{"formula": "α-cristobalite SiO2(101) with 4.9 single silanols per nm²", "case": "reaction O-AlMe2* + NH3 → O-AlMe(NH2)* + CH4 (co-reactant's ligand exchange; following O-H* + AlMe3 → O-AlMe2* + CH4; the grafted Al is bonded to one O and one OH of the surface), 1.63 nm² cell", "xc": "transition-state theory on rev-vdW-DF2//r2SCAN+rVV10", "remark": "r2SCAN+rVV10 missed its lab check on barriers", "lg(r/s⁻¹) per free surface site, gas → TS, 1 Torr, 300 °C": 3.5, "lg(r/s⁻¹) per free surface site, gas → TS, 1 Torr, 400 °C": 3.3, "common logarithm of the rate constant in s⁻¹ for the adsorbed reactant to cross the barrier at 100 °C": 1.5, "common logarithm of the rate constant in s⁻¹ for the adsorbed reactant to cross the barrier at 200 °C": 3.6, "common logarithm of the rate constant in s⁻¹ for the adsorbed reactant to cross the barrier at 300 °C": 5.0, "common logarithm of the rate constant in s⁻¹ for the adsorbed reactant to cross the barrier at 400 °C": 5.9}
{"formula": "H atom transfer from adsorbed (CH3)3CN to the Si-terminated (112) surface of tetragonal WSi2, leaving CH3C(CH2)(CH3)N*", "xc": "rev-vdW-DF2", "remark": "this method missed its lab check", "barrier height from the adsorbed reactant to the transition state [eV]": 1.68}
{"formula": "Ni(CH2CHCH) on Ni/Si-terminated NiSi(111)", "xc": "rev-vdW-DF2", "Bader net charge Q_ads [e]": -1.51, "adsorption-induced work function shift Δφ for a surface area of 1.16 nm² per adsorbate [eV]": -0.37, "largest harmonic frequency of the adsorbed species [1/cm]": 3013}
{"formula": "orthorhombic Hf3AlN", "sg": "Cmcm, orthorhombic", "case": "r2SCAN-optimized geometry with lattice parameters a < c < b", "xc": "r2SCAN+SOC", "Sharvin conductance per unit area through the (001) plane [×10¹⁵ S/m²]": 0.385, "Sharvin conductance per unit area through the (100) plane [×10¹⁵ S/m²]": 0.727, "Sharvin conductance per unit area through the (010) plane [×10¹⁵ S/m²]": 0.207, "Sharvin conductance per unit area through the (110) plane [×10¹⁵ S/m²]": 0.700, "Sharvin conductance per unit area through the (101) plane [×10¹⁵ S/m²]": 0.692, "Sharvin conductance per unit area through the (011) plane [×10¹⁵ S/m²]": 0.336}
{"formula": "aqueous cleavage of the Si-O bond of Si(OH)2-O in the ring Si(OH)2O(Si(OH)2O)3 (a cluster model of SiO2) by HF with H3O⁺", "case": "extra explicit H2O: 3, etchant: 1 mol/L, preassociated, mechanism: associative", "xc": "ωB97M-V/SMD//B3LYP-D4", "remark": "this method missed its lab check", "electronic energy change on forming the reactant complex from the isolated reactants [kJ mol⁻¹]": -70.0, "ΔE_elec of TS1 (Si–F formation, H transfer) vs. separated reactants [kJ mol⁻¹]": -34.1, "Eel(INT1, adduct) − Eel(separated reactants) [kJ mol⁻¹]": -65.9, "electronic energy of the second saddle point (H transfer) relative to the separated-reactant asymptote [kJ mol⁻¹]": -43.6, "INT2 (adduct) electronic energy relative to infinitely separated reactants [kJ mol⁻¹]": -52.7, "electronic energy of TS3 (H transfer) relative to the separated reactants [kJ mol⁻¹]": -34.5}
{"formula": "gaseous Si(CH2SiMe3)Cl3", "case": "name: trichloro(trimethylsilylmethyl)silane", "xc": "r2SCAN-D4//ωB97X-D3(BJ)", "remark": "this method's mean absolute error is over its lab check's limit", "adiabatic electron affinity [eV]": 0.50}
{"formula": "free-standing (110) slab of tetragonal (P42/nmc) HfO2 with 6 cation layers", "case": "planes indexed in a 3.6 Å × 3.6 Å × 5.2 Å cell, peroxide-type O adatom coverage of 1 per 26 Å² cell on each face", "xc": "r2SCAN+rVV10", "remark": "not checked against measurements; it may have no barrier to the lower form; only metastable", "relative change in interlayer spacing from the bulk value for cation layers 1 and 2 (layer 1 at the surface, mean of the two faces) [%]": 1.6, "relative change in interlayer spacing from the bulk value for cation layers 2 and 3 (layer 1 at the surface, mean of the two faces) [%]": 1.4, "relative change in interlayer spacing from the bulk value for cation layers 3 and 4 (layer 1 at the surface, mean of the two faces) [%]": 0.1}
{"formula": "3C-SiC", "sg": "F-43m, cubic", "case": "sodium at an interstitial site (Na_{i}), in the q = +1 charge state", "xc": "r²SCAN", "interatomic separation r(Na-C) for the 4 C atoms closest to Na [Å]": 1.99, "harmonic sodium–carbon stretch constant for the 4 closest carbon atoms [eV/Å²]": 12.1, "interatomic separation r(Na-Si) for the 6 Si atoms closest to Na [Å]": 2.32, "harmonic sodium–silicon stretch constant for the 6 closest silicon atoms [eV/Å²]": 7.6}
{"formula": "the gas-phase dissociation SiCpCl2⁻ → SiCpCl + Cl⁻", "xc": "ωB97M-V//ωB97X-D3(BJ)", "remark": "not checked against measurements", "energy of dissociation at 0 K [eV]": 1.58}
{"formula": "GaAs (F-43m) with C on 1.56% of the As sites (3.4×10²⁰ cm⁻³)", "case": "periodic array of neutral dopants, at the undoped r2SCAN lattice, no spin-orbit coupling", "xc": "LAK on r2SCAN geometries", "remark": "the same calculation in HSE06 missed its lab check", "calculated doping-induced band gap change between the host-like band edges [eV]": -0.107}
{"formula": "c-Si", "case": "carbon at an interstitial site (C_{i}), spin-1/2 center with charge +1 and roughly C_2v symmetry", "xc": "r2SCAN on HSE06 geometries", "combined contribution of all carbon atoms to the net spin magnetisation [electrons]": 0.54, "combined contribution of all silicon atoms to the net spin magnetisation [electrons]": 0.46}
{"formula": "clean GaAs(111)B-2×2", "case": "reaction InCH3(g) → InCH3* (adsorption of a growth species), 1.66 nm² cell", "xc": "rev-vdW-DF2//r2SCAN+rVV10", "remark": "not checked against measurements; a bond of the slab itself opens", "adsorbate binding energy Eb (negative if bound) [eV]": -1.45}
{"formula": "Al(CH3) adlayer on the Ru(0001) surface", "case": "slab area 1.02 × 10⁻¹⁴ cm² per cell", "xc": "r2SCAN+rVV10//rev-vdW-DF2", "remark": "not checked against measurements", "mean energy of formation per adsorbate from Al(s), CH4(g) and H2(g) at 1.0 per nm² [eV]": -1.07, "mean energy of formation per adsorbate from Al(s), CH4(g) and H2(g) at 5.9 per nm² [eV]": -1.34, "mean energy of formation per adsorbate from Al(s), CH4(g) and H2(g) at 6.9 per nm² [eV]": -1.35, "mean energy of formation per adsorbate from Al(s), CH4(g) and H2(g) at 8.8 per nm² [eV]": -1.21, "mean energy of formation per adsorbate from Al(s), CH4(g) and H2(g) at 9.8 per nm² [eV]": -1.08, "mean energy of formation per adsorbate from Al(s), CH4(g) and H2(g) at 11.8 per nm² [eV]": -0.65}
{"formula": "amorphous InGaZnO4 generated with a cooling rate of 270 K/ps", "case": "O atom (bonded to 2 In and 1 Ga; 3.44 Å from the defect) at an O vacancy (charge 0; the missing O was bonded to 2 In and 1 Ga; nearest metals In at 1.7 Å, In at 2.1 Å, Ga at 2.4 Å, Ga at 3.1 Å and Ga at 3.4 Å)", "xc": "HSE06 on r2SCAN geometries", "remark": "such values missed their lab check; a learned potential made the glass; the structure isn't a minimum in HSE06", "¹⁷O quadrupolar coupling constant C_Q [MHz]": 6.05}
{"formula": "gas-phase reaction Sc(iBu)Cl2 → ScCl2 + iBu", "xc": "r2SCAN-D4//PBE0-D3(BJ)", "remark": "not checked against measurements", "BDE at 298 K [kJ mol⁻¹]": 274.2}
{"formula": "CO adsorbed on (112)-oriented, Si-terminated tetragonal MoSi2 after prior adsorption of 12.1 O atoms/nm²", "case": "slab area 1.24 × 10⁻¹⁴ cm² per cell", "xc": "r2SCAN+rVV10//rev-vdW-DF2", "remark": "the same calculation in rev-vdW-DF2 missed its lab check on clean surfaces; the surface itself rearranges; the layer has a lower arrangement that the search missed; may include a further rebuilding of the surface", "adsorption energy, with more negative values meaning stronger binding [eV]": -1.12, "ΔΔE_ads vs. clean surface (positive = weaker binding) [eV]": -0.41}
{"formula": "gas-phase reaction Al(OiPr)3 → Al(OH)(OiPr)2 + propene", "xc": "transition-state theory on CCSD(T)//PBE0-D3(BJ)", "remark": "not checked against measurements", "lg(k∞/s⁻¹) at T = 200 °C": -15.1, "lg(k∞/s⁻¹) at T = 300 °C": -9.9, "lg(k∞/s⁻¹) at T = 400 °C": -6.2}
{"formula": "the gas-phase dissociative electron attachment e⁻ + As(NCO)3 → As(NCO)2⁻ + NCO", "xc": "r2SCAN-D4//ωB97X-D3(BJ)", "remark": "not checked against measurements", "0 K thermochemical threshold energy [eV]": 1.37}
{"formula": "free-standing wurtzite (P6_3mc) GaN(11-20) slab with 10 cation layers", "case": "ε∥ = +2% (biaxial), no surface passivation", "xc": "r2SCAN+rVV10", "remark": "not checked against measurements", "in-plane stress along the 5.29 Å cell edge in the bulk crystal at the same strain (tensile positive) [GPa]": 8.47, "in-plane stress σ orthogonal to the 5.29 Å cell vector (bulk reference at the same strain, + tensile, − compressive) [GPa]": 7.28, "absolute value of the bulk shear stress τxy at the film's strain (x along the 5.29 Å lattice vector, z along the film normal) [GPa]": 0.00, "surface excess stress parallel to the cell edge of length 5.29 Å (positive values indicate tension) [N/m]": -1.50, "surface stress τ transverse to the 5.29 Å unit-cell edge (τ > 0 tensile) [N/m]": -1.59, "magnitude of the surface shear stress along the 5.29 Å cell edge [N/m]": 0.00}
{"formula": "near-interfacial V_O defect with one N atom added, a-SiO2 on a-InGaZnO4", "case": "in the amorphous InGaZnO4, 0.8 Å away from interface 1", "xc": "HISS", "remark": "one site in one model; the glass itself may hold the carrier; the same calculation in HSE06 missed its lab check", "(0/-1) charge transition level above the VBM of amorphous InGaZnO4 [eV]": 2.79}
{"formula": "D022 Al3Hf(112) with one adsorbed N atom per cell", "case": "lateral cell area of 116 Å²", "xc": "r²SCAN", "mean Al–N bond distance across the interface between added atoms and substrate [Å]": 1.87, "mean Hf–N bond distance across the interface between added atoms and substrate [Å]": 1.99}
{"formula": "the gas-phase ion-pair formation e⁻ + GaMe3(C2H4) → GaMe2(C2H4)⁺ + CH3⁻ + e⁻", "xc": "CCSD(T)//ωB97X-D3(BJ)", "remark": "not checked against measurements", "0 K thermochemical threshold energy [eV]": 8.64}
{"formula": "Ba-doped polar orthorhombic ZrO2 (Pca2₁) with Ba on 3.12% of cation sites and charge-compensating vacancies on 1.56% of O sites", "case": "(111) layer under equibiaxial strain of 0%, one Zr31BaO63 special quasi-random cell, domain-wall-free switching with interchange of spacer and polar sublayers", "xc": "r²SCAN", "remark": "not checked against measurements", "activation barrier for ferroelectric switching [meV per formula unit]": 50.9, "energy of the switched state relative to the initial state, with the dopant sites unchanged [meV per formula unit]": 27.3, "Ps = ΔP/2 along the c axis [μC/cm2]": 46.6}
{"formula": "Os", "sg": "P63/mmc", "case": "free-standing 3.09 nm thick (10-10) film, 26 atomic layers, both faces Os-terminated and cut 0.79 Å above the next layer", "xc": "r²SCAN", "remark": "not checked against measurements; magnetic here, unlike the bulk, perhaps spuriously", "per-atom excess energy E_exc vs. bulk (0 K) [eV per atom]": 0.207, "excess energy normalized by the nominal surface area at 0 K [J/m²]": 3.65}